{"compound": "GeSbS3", "space_group": "R3m", "method": "rVV10", "min. optical phonon freq. at Γ (imag. as negative) [cm^-1]": 42.17}
{"compound": "AsSCl", "space_group": "P3m1", "method": "HSE06+D3(BJ)", "remark": "without LO-TO splitting", "top zone-centre optical mode [cm^-1]": 367}
{"compound": "HfIrRhIn", "space_group": "I-4m2", "method": "PBEsol", "remark": "without LO-TO splitting", "top zone-centre optical mode [cm^-1]": 185}
{"compound": "MgCd2Cl6", "space_group": "C2/m", "method": "rVV10", "min. optical phonon freq. at Γ (imag. as negative) [cm^-1]": 37.91}